First-principles data

ordered Ta$_{0.5}$Nb$_{0.5}$Ga$_3$ [C2/m], neutral interstitial H atom (H$_{\mathrm{i}}$), 24 atoms/cell by AM05 → mean density of states in a window of roughly ±0.4 eV centred on E$_F$ 0.282 states/eV per atom
ordered Mg$_{0.5}$Zn$_{0.5}$O [P4/mmm], (110) surface plane, 10.5 Å thick film by DFT-LDA → calculated VBM–CBM gap 1.39 eV; vs expt.: Mg0.5Zn0.5O (alloy): band gap 4.5 eV (film, metastable solid solution)
Nb$_2$Cr$_2$CN [P2$_1$/m], (010) surface plane, 9.1 Å thick film by GGA-PBEsol (remark: doubtful) → calculated VBM–CBM gap 0.00 eV
ordered WSe$_{1.5}$S$_{0.5}$ [Cm], freestanding sheet, 1-layer slab by PBE+D3(BJ) → mean nearest-neighbour (NN) spacing 2.472 angstrom, thickness excluding van der Waals radii 3.459 angstrom, a-axis lattice constant 6.503 angstrom, b-axis lattice constant 11.27 angstrom